r2SCAN meta-GGA predicts that t-phase ZrO2 (space group P42/nmc) with 6.25 cation% Sn (0 GPa, Zr30Sn2O64 quasirandom supercell, single configuration) (remark: not checked against measurements) has a mean electronic dielectric constant of 5.03.
r2SCAN+rVV10 gives a surface Mo atom (bonded to H, O and 10 Mo, and to Ge of the adsorbate; 1.1 Å below the adsorbate-free surface's top heavy atom; one of 2 alike) beside reacted GeH4 (split into GeH3 (on Mo) and H (on Mo)) on (110) surface of molybdenum with a 2×1 superstructure of oxygen in threefold hollows at half-monolayer coverage (adsorption density 0.89 nm⁻²) (remark: other products may be lower) an interatomic distance between bonded Mo and H atoms of 1.91 Å, an interatomic distance between bonded Mo and O atoms of 2.10 Å, a shortest Mo–Mo bond of 2.61 Å, a Mo-Mo bond length (max) of 3.21 Å and a surface–adsorbate Mo–Ge bond length of 2.74 Å.
HSE06 hybrid DFT gives V-substituted orthorhombic Pca2_1 ZrO2 (V on 12.5% of cation sites) compensated by vacancies on 3.12% of cation sites (no applied stress, random alloy modelled by one Zr27V4O64 SQS, single-domain, axis convention: 1 the longest axis, 3 parallel to P on the fluorite-referenced branch) (remark: not checked against measurements; the polar phase is strongly distorted) an effective thin-film piezoelectric constant d33,f, clamped in plane, along c of -7.54 pm/V.
HSE06 hybrid DFT gives GaAuLi2 (space group F-43m) (r²SCAN geometry) a ρ₀λ product (constant mean free path approximation) of 8.89 ×10⁻¹⁶ Ω m².
PBEsol on rescaled r2SCAN geometries gives a free-standing 0.17 nm thick (010) film of NiSi (space group Pnma) (1 atomic layer, 300 K, current along [001]) (remark: not checked against measurements; as cut, the layer is separate chains rather than a bonded sheet; partly reconstructed from the ideal cut) a width-normalized ballistic conductance of 2.17 G₀/nm, a ballistic conductance per unit cross-sectional area of 1.01 ×10¹⁵ S/m², a ballistic conductance per area normalized to the bulk value of 1.98 and a σ/σ_bulk (same constant τ) of 1.30.
rev-vdW-DF2//r2SCAN+rVV10 gives the reaction Ru(dmbd)(CO)3 → C9H9O3Ru* + H* (dissociative adsorption; dmbd = 2,3-dimethylbutadiene) on Ru(0001) surface, no adsorbates or surface termination groups (1.01 nm² surface cell) (remark: r2SCAN+rVV10 missed its lab check on barriers; a further reaction gives a lower product; a lower path may exist; other bonds change too) a ΔE‡_rev of 1.63 eV.
DD-r2SCAN gives germanium-site zinc in rutile germanium dioxide (space group P4_2/mnm) (lowest-energy configuration for each charge state) (remark: not checked against measurements) a double acceptor level (-/2-) above E_v of 1.58 eV, a pressure coefficient of the (-1/-2) transition level relative to the valence band maximum of 15 meV/GPa and a shift per unit pressure of the (-1/-2) trap depth measured from the conduction band edge, E_C − E_T of 37 meV/GPa.
r2SCAN-D4//PBE0-D3(BJ) gives the gas-phase reaction Mo(N(CH3)2)4 → MoH(N(CH3)2)3 + CH3NCH2 (remark: the same calculation in ωB97M-V missed its lab check on main-group barriers; the saddle lies below the separated products; the products need a change of spin) a ΔH‡(298 K), single step of 95.0 kJ mol⁻¹.
DD-PBE0 gives O_i defect in amorphous In-Zn oxide, cation ratio In:Zn = 1:1 (at a site where it rests at charge 0 as a peroxide ion, with O bonded to Zn at 1.94 Å, In at 2.22 Å, Zn at 2.38 Å, and O bonded to Zn at 1.95 Å, In at 2.28 Å, Zn at 2.47 Å, Fermi level at the conduction band minimum, against ½O2) (remark: a learned potential made the glass; not checked against measurements, and a related check on crystals missed; a single hole may be bound too weakly; one site in one model) a formation energy at charge -1 of 0.73 eV.
r2SCAN+rVV10 gives acetone adsorbed on amorphous SiO2 with 4.1 Si-CH3 per nm² (intact molecule, surface coverage 0.69 nm^-2) (remark: not checked against measurements; one small patch, and a learned potential made the glass; at best metastable, as a reacted form is lower in r2SCAN+rVV10) a binding energy to the surface (negative if bound) of -0.51 eV.
r2SCAN meta-GGA gives a Ga atom (bonded to 4 O; 3.39 Å from the defect) at interstitial H (charge +1; as a hydroxyl; nearest metals Ga at 2.3 Å, In at 2.5 Å, In at 2.5 Å, Ga at 2.7 Å and Ga at 2.9 Å) in amorphous indium gallium oxide with an atomic In:Ga ratio of 1:2 (remark: not checked against measurements; a learned potential made the glass; without the cell's charged background, about 0.2 eV higher per unit of positive charge; with the core hole its sign may differ) an initial-state ΔBE(Ga 1s) vs. the Ga mean in the defect-free film of 0.32 eV and a defect-induced initial-state shift in the Ga 1s binding energy of the same atom of -0.03 eV.
r2SCAN meta-GGA predicts that an O atom (bonded to 4 In; 3.98 Å from the defect) at an O vacancy (charge +2; the missing O was bonded to 1 In and 2 Zn; nearest metals In at 2.4 Å, Zn at 2.4 Å, Zn at 2.7 Å, In at 3.6 Å and In at 3.7 Å) in amorphous indium zinc oxide with an atomic In:Zn ratio of 5:1 (remark: such values missed their lab check; a learned potential made the glass) has a C_Q(¹⁷O) of -2.24 MHz and an asymmetry η_Q of the quadrupole coupling tensor of 0.28.
HSE06-D3(BJ)//r2SCAN+rVV10 gives the reaction CF3C2H4SH → C3H4F3S* + H* (by S-H scission) on amorphous Al2O3 with 7.2 OH per nm² (1.11 nm² cell) (remark: r2SCAN+rVV10 missed its lab check on barriers; a lower path may exist; one patch of a glass that a learned potential made; the slab has a lower form) an activation energy from the adsorbed state of 0.88 eV and a TS energy relative to separated reactants of -0.10 eV.
DFT-LDA gives (Zn, Si)-codoped w-GaN with Zn on 12.5% and Si on 12.5% of cation sites (0 GPa, Ga36Zn6Si6N48 quasirandom supercell, single configuration) (remark: the same calculation in HSE06 missed its lab check) a theoretical energy gap (counting any defect levels) of 1.46 eV.
RPBE-D3//r2SCAN+rVV10 gives trisilylamine adsorbed on fluorinated monoclinic ZrO2(-111), with 18.0 F per nm² (intact molecule, surface coverage 0.75 nm^-2) (remark: not checked against measurements; the surface is metastable, as it has a lower form; a bond of the surface opens) a binding energy to the surface (negative if bound) of -0.57 eV.
HSE06 hybrid DFT predicts that nitrogen-site germanium in β-silicon nitride (charge +2, spin 1/2, on the N site with 3 Si at a mean 1.73 Å, about C1 symmetry, nucleus: Ge with 1 N at 2.07 Å and 3 Si at 2.23 to 2.35 Å, part of the defect and with the most spin) (remark: this charge is never the stable one) has an e²qQ/h of ⁷³Ge of 169 MHz, an asymmetry of the EFG tensor of 0.63, a Voronoi spin population of the atom of 0.334 electrons, a p-orbital spin population in the atom's PAW sphere of 0.253 electrons and an integrated d spin density inside the atomic PAW sphere of 0.007 electrons.
r2SCAN-D4//ωB97X-D3(BJ) gives gas-phase dissociative attachment (e + RuCl3(NH2) → NH2 + RuCl3⁻) (remark: not checked against measurements) a reaction threshold energy from thermochemistry at 0 K of -0.99 eV.
transition-state theory on r2SCAN+rVV10 gives MoCl5 adsorbed on a full inhibitor layer of aniline (bound by aniline → C6H6N* + ½ H2; 2.0 per nm²) on bare (0001) face of cobalt (surface cell area 1.47 nm², p = 10 Pa) (remark: not checked against measurements; the inhibitors move aside, over an unknown barrier; with estimated vibrations) a log10 of the equilibrium fractional coverage of the molecular (non-dissociated) precursor state at 400 °C, ignoring its reactions of 0.0.
LAK on r2SCAN geometries predicts that a Zn atom (bonded to 4 O; 3.94 Å from the defect) at an O vacancy (charge 0; the missing O was bonded to 2 In and 2 Ga; nearest metals Ga at 1.5 Å, Ga at 1.9 Å, In at 2.4 Å, In at 2.5 Å and Zn at 3.5 Å) in amorphous mixed oxide of indium, gallium and zinc in the atomic proportions 4:2:3 (remark: such values missed their lab check; a learned potential made the glass; it may ionize in a larger cell) has a ⁶⁷Zn NMR quadrupolar coupling parameter C_Q of 22.3 MHz.
r2SCAN-D4//ωB97X-D3(BJ) gives the gas-phase dissociative ionization e⁻ + SnMe3(dmae) → SnMe2(dmae)⁺ + CH3 + 2 e⁻ (dmae: 2-dimethylaminoethoxo) (remark: not checked against measurements) a reaction threshold energy from thermochemistry at 0 K of 7.54 eV.
LAK on r2SCAN geometries gives the metal with the most spin at an O vacancy holding one H (charge 0; with one electron trapped on metals) in amorphous indium zinc oxide with an atomic In:Zn ratio of 2:1 (remark: not checked against measurements; a learned potential made the glass; the isotropic part lacks core polarization; such forms are almost never the stable ones; most sites may ionize in a larger cell; some sites aren't minima in HSE06) an isotropic ¹¹⁵In hyperfine coupling (mean over 4 sites where that is In) of 3209 MHz, an isotropic hyperfine coupling constant (hfcc) of indium-115, minimum for the 4 sites in which that atom is indium of 2101 MHz, an A_iso(¹¹⁵In) (max. of 4 sites where that metal is In) of 4617 MHz and a scatter (1σ) of the isotropic ¹¹⁵In hyperfine coupling (over 4 sites where that is In) of 1126 MHz.
harmonic transition-state theory on r2SCAN+rVV10//rev-vdW-DF2 gives the reaction NbCp(CO)* → Nb(Cp)* + CO* on Si-terminated NbSi2(10-12) (remark: the same calculation in rev-vdW-DF2 missed its lab check on barriers; no saddle, as the path falls straight to the products) a lg(k_rev/s⁻¹) at 300 °C, site-normalised, unit coverages of 7.5.
HSE06+rVV10 on r2SCAN+rVV10 geometries predicts that one Al atom on free-standing pristine monolayer 1T-HfSe2 (where it lands, in a periodic sheet of 48 atoms) (remark: the spin state depends on the k-mesh) has an absolute HOMO level on the vacuum scale, atom side of -4.91 eV and an energy of the lowest unoccupied state referenced to the atom-side vacuum level of -4.67 eV.
RPBE//rev-vdW-DF2 predicts that atomic Al coadsorbed with 9.9 preadsorbed AlCl per nm² on Rh(111) (surface cell area 1.01 nm²) (remark: the same calculation in rev-vdW-DF2 missed its lab check on clean surfaces; the layer rearranges into a higher form than its reference, and a lower one may exist) has a formation energy relative to the Al bulk phase of -0.42 eV and a change in adsorbate binding energy from the clean surface (positive = weakened, negative = strengthened) of 0.33 eV.
HSE06 on r2SCAN geometries gives crystalline GaAs (F-43m) containing 6.25 C_As impurities per hundred As sites (1.4×10²¹ cm⁻³) (periodic charge-neutral doping, pristine r2SCAN lattice constants, SOC not included) (remark: not checked against measurements) a doped-to-undoped band velocity ratio at the Fermi surface, corrected for supercell band folding of 0.97, a Bloch character of the unfolded band at the Fermi energy of 92 %, a C character of the band at the Fermi surface of 2.2 % and a pre-doping band weight on the replaced atom at E_F of 4.4 %.
rev-vdW-DF2 gives the reaction CH2C(O)CHCCH* → CH2C(O)CHCC* + H* on Sc/Si-terminated ScSi(010) (axes c < a < b) a breaking C-H bond distance at the TS of 1.78 Å, an absolute value of the transition-state imaginary frequency, frozen slab of 686 cm-1, a q_ads(TS), net Bader charge of -3.01 e and a ΔE_ZPE‡ for the forward reaction of -0.18 eV.
r2SCAN + one-dimensional multiphonon theory with HSE06 coupling predicts that Sc on Si's site in diamond cubic Si (space group Fd-3m) (net spin 0 μB at charge +1 and 1 μB at charge 0, in a metastable form at charge 0) (remark: it has rearranged away from the named sites; from an extrapolated curve; other routes probably dominate; such values missed their lab check badly, and real capture can be far faster) has a direct nonradiative multiphonon hole capture cross section at T = 300 K, initial charge state 0 of 5.7e-15 cm².
HSE06 hybrid DFT predicts that an O vacancy decorated with NH near the interface of amorphous Al2O3 on amorphous InGaZn4O7 (distance from interface 1 into the amorphous Al2O3: 0.1 Å) (remark: one site in one model; a metastable level; the passivant doesn't stay bonded at the defect; includes a wider rearrangement of the stack; this method missed its lab check) has a thermodynamic transition level ε(+2/+1) relative to the valence band maximum of amorphous InGaZn4O7 of 2.06 eV.
r2SCAN meta-GGA gives GaSc3C (space group Pm-3m) (r²SCAN geometry) (remark: its Fermi surface is small, so slight doping could change this greatly) an average Fermi velocity of 2.38 ×10⁵ m/s.
r2SCAN meta-GGA gives fluorine interstitial defect in amorphous In-Ga-Zn oxide of metal composition In:Ga:Zn = 1:3:2 (Q = -1, fluoride ion, CN = 2, F–Ga/F–Zn distances 1.93/2.34 Å) (remark: a learned potential made the glass) a highest harmonic vibrational frequency of the defect atoms (host fixed) of 382 cm-1 and an AIM charge q(F) of that atom of -0.81 e.
r2SCAN meta-GGA predicts that O vacancy in the vicinity of the a-In3GaZn2O8/a-HfO2 interface (2.8 Å into the amorphous In3GaZn2O8 from interface 2, total charge +2, reaction: H in the O vacancy + H on a nearby anion → the vacancy + H2) (remark: one path at one site in one model; not checked against measurements) has an energy of the transition state relative to the final state of 0.07 eV.
r2SCAN+rVV10//rev-vdW-DF2 gives MoBr on the Si-precovered (7.3 atoms nm⁻²), Si-terminated tetragonal MoSi2(112) surface (surface cell area 1.24 nm²) (remark: the same calculation in rev-vdW-DF2 missed its lab check on clean surfaces; the search may have missed a lower arrangement of the layer) a formation energy with Mo(s), HBr(g) and H2(g) as reference states of -1.73 eV and a change in adsorbate binding energy from the clean surface (positive = weakened, negative = strengthened) of 0.01 eV.